Calculated properties

We ran PBEsol on the Σ29 (520)[001] symmetric tilt grain boundary in diamond-cubic C (remark: from thin grains and few k-points, so it can be tenths of an eV off) and found that its highest occupied eigenvalue relative to the bulk VBM is -0.29 eV and its lowest unoccupied level minus the bulk CBM is -0.61 eV.